DFT results

r2SCAN gives cubic perovskite barium metasilicate (space group Pm3̄m) a modulus of elasticity in shear of 138 GPa and a Young's modulus of 338 GPa.